First-principles data

| crystal | space group | theory | theoretical smallest direct gap [eV] |
|---|---|---|---|
| monoclinic Mg₃Cd₄HgSe₈ | Pm | PW91 | 0.881 |